Computed values

We ran DFT-r2SCAN on Ga$_{3}$AgSr$_{2}$Ge$_{4}$ [P$\bar{4}$m2] and found that its unscreened Drude plasma energy is 4.93 eV, its minimum principal-axis bare plasma energy ħω_p,min is 1.54 eV, its lowest volume plasmon energy E$_{p}$ is 13.27 eV, its solar-weighted absorptance of an optically thick sample is 40 %, its daylight transmittance of a 10 nm film is 20 % and its hyperbolic bandwidth is 0.42 eV.